Simulation summary

DFT-HSE06 run on tetragonal ZnInAl (P4/nmm) finished: bulk modulus B = 50 GPa
DFT-HSE06 run on Sc2NiGa (P4/mmm) finished: bulk modulus B = 97 GPa